Calculated properties

| compound | case | theory | remark | result |
|---|---|---|---|---|
| (0001) slab in vacuum with 2 cation layers cleaved from bulk wurtzite AlN (space group P6_3mc) | 2×2 cell, with 1 × (N³⁻ added on the positive face and N³⁻ taken off on the negative face) per 33 Å² cell, faces named by its polarization as cut | r²SCAN+rVV10 | not checked against measurements; the film left that phase as it relaxed, and what it became depends on the search; the phase may yet survive in DFT | average metal–nitrogen bond distance for N bonded to 3 cations at the positively poled surface 1.90 Å; average Bader charge on N atoms bonded to 3 cations at the positively polarized surface -2.12 e; average metal–nitrogen bond distance for N bonded to 4 cations at the positively poled surface 1.91 Å; average Bader charge on N atoms bonded to 4 cations at the positively polarized surface -2.39 e |
| a free-standing (0001) film of 3 cation layers cut from wurtzite (P63mc) GaN | 2×2 cell, with 3 × (F⁻ added on the positive face and H⁺ added on the negative face) per 35 Å² cell | r²SCAN+rVV10 | not checked against measurements | average bond length d_avg of N coordinated to 3 metal atoms at the surface with negative polarization charge 1.88 Å; average Bader charge of N bonded to 3 cations at the negative polar face -1.61 e; avg. NH–cation bond length (CN 3, negative polar face) 1.96 Å; mean atoms-in-molecules (AIM) charge of NH shared by 3 cations on the negatively poled face -1.10 e |